Q: What does r²SCAN give for silver arsenate (P-43n, #218) (-2% biaxial strain in the (001) plane)?
A: The density of states within about 0.4 eV of the Fermi energy is 0.249 states/eV per atom, the elastic strain energy is 3.606 meV per atom and the ⟨σ∥⟩ (tension positive) is -1.886 GPa.

Task: estimate the SOGGA result for FeIr6Al (P4/mmm) (spins parallel).
Answer: density of states within about 0.4 eV of the Fermi energy 0.964 states/eV per atom, spin polarisation in the vicinity of the Fermi level 15.48 % and largest on-site spin moment 2.324 Bohr magnetons

Q: What does r²SCAN give for Y4BSeS2 (Cmmm, #65)?
A: The density of states within about 0.4 eV of the Fermi energy is 0.268 states/eV per atom.

Q: What does GGA-PBEsol give for Ga6P2NSb3 (P3m1, #156)?
A: The density of states within about 0.4 eV of the Fermi energy is 0.175 states/eV per atom.

Q: What does r²SCAN give for Sc3As4 (I-43d, #220)?
A: The density of states within about 0.4 eV of the Fermi energy is 0.620 states/eV per atom.

Q: What does MS2 give for Sn2Ge2Pb3 (R3m, #160)?
A: The density of states within about 0.4 eV of the Fermi energy is 0.217 states/eV per atom.

Task: estimate the r²SCAN result for MnFeCo6Ga4 (I4/mmm, #139) (remark: doubtful).
Answer: density of states within about 0.4 eV of the Fermi energy 0.370 states/eV per atom, spin polarisation in the vicinity of the Fermi level 11.97 % and largest on-site spin moment 3.286 Bohr magnetons

Task: estimate the LDA result for VPdPt (Pmmn, #59).
Answer: density of states within about 0.4 eV of the Fermi energy 0.793 states/eV per atom

Q: What does LDA give for C2H10N2Te5 (P21212, #18)?
A: The density of states within about 0.4 eV of the Fermi energy is 0.151 states/eV per atom.

Task: estimate the vdW-DF2 result for Ta3Pb (I-42m, #121).
Answer: density of states within about 0.4 eV of the Fermi energy 0.668 states/eV per atom

Q: What does r²SCAN give for TiCoIrCu (P4222)?
A: The density of states within about 0.4 eV of the Fermi energy is 0.680 states/eV per atom, the spin polarisation in the vicinity of the Fermi level is -39.73 % and the largest on-site spin moment is 1.639 Bohr magnetons.

Task: estimate the r²SCAN result for W2Ru4IrPt (C2, #5) (Amm2 order).
Answer: density of states within about 0.4 eV of the Fermi energy 0.504 states/eV per atom

Task: estimate the rev-vdW-DF2 result for ZrSn3S5Te3 (P3m1, #156) (at 0.5 GPa).
Answer: density of states within about 0.4 eV of the Fermi energy 0.331 states/eV per atom

Q: What does r2SCAN+SOC give for LuIn2 (P6/mmm, #191)?
A: The density of states within about 0.4 eV of the Fermi energy is 0.360 states/eV per atom.

Task: estimate the GGA-PBEsol result for CaCu3Si2 (C2/m, #12).
Answer: density of states within about 0.4 eV of the Fermi energy 0.401 states/eV per atom and energy per atom referenced to the P6/mmm structure -51.64 meV per atom

Q: What does TM give for Al3SbAs2 (P-3m1, #164) (P3m1 order with 17% unlike pairs)?
A: The density of states within about 0.4 eV of the Fermi energy is 0.311 states/eV per atom and the E_rel (reference: P-3m1 ordering, 33% unlike pairs) is 8.248 meV per atom.

Task: estimate the AM05 result for Sr3RuS6 (R-3c) (remark: doubtful: the average over energy may be far from the value at the Fermi level itself, and can even change the other way).
Answer: density of states within about 0.4 eV of the Fermi energy 0.743 states/eV per atom

Task: estimate the OFR2 result for CaNi3CuB (P6/mmm).
Answer: density of states within about 0.4 eV of the Fermi energy 0.378 states/eV per atom

Task: estimate the GGA-PBEsol result for Ti6RuTeSe (P-6, #174).
Answer: density of states within about 0.4 eV of the Fermi energy 0.951 states/eV per atom

Task: estimate the GGA-PBEsol result for Pb3CdSe4 (I4/mmm, #139) (I4mm order).
Answer: density of states within about 0.4 eV of the Fermi energy 0.099 states/eV per atom and energy relative to the P4/mmm ordering 1.681 meV per atom

Task: estimate the r2SCAN+D4 result for C4H9As7 (P21/m, #11).
Answer: density of states within about 0.4 eV of the Fermi energy 0.088 states/eV per atom

Task: estimate the vdW-DF result for Sc3TeS2 (P-3m1).
Answer: density of states within about 0.4 eV of the Fermi energy 0.618 states/eV per atom

Task: estimate the GFN1-xTB (tight binding) result for NbMo3Se7Te (P3m1, #156) (+2% biaxial strain in the (0001) plane) (remark: doubtful: the average over energy may be far from the value at the Fermi level itself, and can even change the other way).
Answer: density of states within about 0.4 eV of the Fermi energy 0.346 states/eV per atom

Q: What does OFR2 give for Hf3Ti3Ni4Zn2 (I4mm, #107) (I4mm order with 78% unlike pairs)?
A: The density of states within about 0.4 eV of the Fermi energy is 1.139 states/eV per atom.